Simulation summary

With PET-OMat-S (machine-learned potential), we obtain for NiAlAsSe (space group R3m) (remark: without LO-TO splitting) a highest optical phonon frequency at Γ of 344 cm-1.
With DFT (PBEsol), we obtain for CrGa$_2$Sb$_2$ (space group Ibam) a lattice parameter along the a axis of 5.911 Å, a unit-cell edge length b of 11.66 Å, a lattice parameter c of 5.826 Å, a D$_{calc}$ of 7.194 g/cm³ and a mean nearest-neighbour (NN) spacing of 2.643 Å.
Experiment gives unstrained BaZnSb2 (SrZnBi2 type, I4/mmm) a density of 6.12 g/cm³ (single crystal, X-ray density, X-ray diffraction). Calculations on BaZnSb$_2$ (space group P4/nmm) (+2.4% (001) biaxial strain) with r2SCAN meta-GGA yield a lattice parameter along the a axis of 4.577 Å, a lattice parameter c of 11.92 Å, a D$_{calc}$ of 5.933 g/cm³, a mean nearest-neighbour (NN) spacing of 3.095 Å, a d$_{min}$(Ba–first shell) of 3.595 Å and a distance from Ba to its farthest first-shell neighbor of 3.879 Å.
With SCAN, we obtain for CaRuFeP2 (space group I-4m2) a density of states N(E) averaged over approximately E$_F$ ± 0.2 eV of 0.328 states/eV per atom.
Calculations on Ge$_4$SiC (space group P3m1) (-3% (0001) biaxial strain) with SG4 yield a volume of 17 Å3/atom.
With r2SCAN meta-GGA, we obtain for Co$_2$NbGe$_2$ (space group P4/mbm) a heat of formation of -0.1 eV/atom.
Calculations on Zr$_2$STe$_3$ (space group Pm) with r²SCAN+rVV10 yield a heat of formation of -1.2 eV/atom.
Calculations on TiMo$_2$SnS$_8$ (space group P2/m) (4 GPa) with DFT-LDA yield a volume of 17 Å3/atom.
With r2SCAN meta-GGA, we obtain for HfZrTi$_2$Cu$_4$Si$_8$ (space group I4mm) (sheared by +1.5% between the [110] and [001] axes) a mean nearest-neighbour (NN) spacing of 2.496 Å, a d$_{min}$(Ti–first shell) of 2.635 Å and a distance from Ti to its farthest first-shell neighbor of 2.898 Å.
Calculations on HfNbCoSi$_2$ (space group I$\bar{4}$m2) with MACE-MPA-0 (machine-learned potential) yield a volume of 16 Å3/atom.
Calculations on YFeB (space group P4/nmm) (+1% (001) biaxial strain) with DFT-LDA (remark: doubtful) yield a volume of 15 Å3/atom.
Calculations on V$_5$S$_4$ (space group I4/m) (-0.5% uniaxial deformation along [001]) with vdW-DF2 yield a density of states N(E) averaged over approximately E$_F$ ± 0.2 eV of 0.652 states/eV per atom.
With N12, we obtain for Mn$_2$PtPd (space group Pmmm) (remark: not the ground state) a magnetization M of 2.1 μ_B/atom.
Calculations on Ta$_3$SBr$_7$ (space group Cm) (-1.5% uniaxial deformation along [010]) with HSE06+D3(BJ) yield a computed minimum direct energy gap of 1.636 eV and a median ħω of optical transitions of 6.494 eV.
Calculations on NaSr$_2$Fe$_2$N$_3$ (space group C2/c) with HSE06 hybrid DFT yield a magnetization M of 0.0 μ_B/atom.
Calculations on LiHTe (space group Pmc21) with HSE06@PBE yield a computed minimum direct energy gap of 2.731 eV.
With DFT (PBEsol), we obtain for LuZrBi (space group P4/nmm) a heat of formation of -0.5 eV/atom.
With MS-PBEl, we obtain for orthorhombic V$_2$O$_5$ (space group Pmmn) a CBM effective mass of 2.80 m_0.
Calculations on Mg$_2$CdZn$_2$Se$_5$ (space group I$\bar{4}$m2) with TASK yield a computed minimum direct energy gap of 3.041 eV.
Calculations on SeOI$_2$ (space group Pmmn) with rev-vdW-DF2 yield a CBM effective mass of 0.26 m_0.
With PET-OMat-S (machine-learned potential), we obtain for CaCo$_3$SiGe$_3$O$_{12}$ (space group R$\bar{3}$) a volume of 10 Å3/atom.
With rev-vdW-DF2, we obtain for L12 YPt$_3$ (space group Pm$\bar{3}$m) (remark: without LO-TO splitting) a highest optical phonon frequency at Γ of 200 cm-1.
With HLE17, we obtain for CaTcF$_6$ (space group R$\bar{3}$) (-3% (0001) biaxial strain, out-of-plane dimension fixed) (remark: doubtful: the average over energy may be far from the value at the Fermi level itself, and can even change the other way) a density of states N(E) averaged over approximately E$_F$ ± 0.2 eV of 2.040 states/eV per atom.
With PET-OMat-S (machine-learned potential), we obtain for CuCo$_2$Sn$_2$ (space group Pmma) (+1.6% (100) biaxial strain) a volume of 16 Å3/atom.